Task: estimate the DFT-HSE06 result for tantalum replacing bismuth in BiSbTe3 (#10) (ordered phase of the alloy) (remark: an unsure finite-size correction; a charge may not be stable; this method missed its lab check on levels).
Answer: zero phonon line (hole capture at charge +1) 0.40 eV, relaxation energy (hole capture at charge +1) 0.11 eV, emission peak if radiative (hole capture at charge +1) 0.29 eV and emission width at 300 K (hole capture at charge +1) 0.18 eV